Formula & Symmetry & Theory & Theoretical min. direct gap [eV] \\
\hline
tetragonal N₆NaRb & I4/mcm & r²SCAN & 4.42 \\